As2 Ni1 S4 (space group Pnma) by r2SCAN+rVV10 → V/N 21 Å3/atom
Al6 Au2 Rh1 (space group I4/mmm) by DFT-r2SCAN → V/N 18 Å3/atom
ScGa2CrSe6 (space group P21/m) by r2SCAN+rVV10 → V/N 25 Å3/atom
La2 Si3 (space group Fmmm) by DFT-r2SCAN → V/N 25 Å3/atom